Calculated properties

Task: estimate the r²SCAN+U+rVV10 result for orthorhombic K5TiCl8 (potassium titanium chloride) (Cmmm).
Answer: Ti magnetic moment 0.84 μB

Q: What does r²SCAN give for rhombohedral Ra2EuB6O12 (R-3)?
A: The Eu magnetic moment is 6.74 μB.